We ran r2SCAN on Nb2RuB2 (P4/mbm) and found that its magnitude of the Ru quadrupole coupling constant is 15.8 MHz, its position of the highest-frequency peak in the ruthenium NQR spectrum is 4.74 MHz, its V_zz(B) is -0.18 ×10²¹ V/m², its η_Q(B) is 0.49, its magnitude of the B quadrupole coupling constant is 0.175 MHz and its position of the highest-frequency peak in the boron NQR spectrum is 0.091 MHz.
We ran r2SCAN on Al4 V2 Zr1 (I4/mmm) and found that its magnitude of the V quadrupole coupling constant is 7.02 MHz, its position of the highest-frequency peak in the vanadium NQR spectrum is 1.50 MHz, its V_zz(Al) is -2.02 ×10²¹ V/m², its η_Q(Al) is 0.09, its magnitude of the Al quadrupole coupling constant is 7.18 MHz and its position of the highest-frequency peak in the aluminum NQR spectrum is 2.15 MHz.